{"compound": "Ba₅Sb₂O₂", "space_group": "P4/mmm, No. 123", "method": "r2SCAN+rVV10", "B0 [GPa]": 42}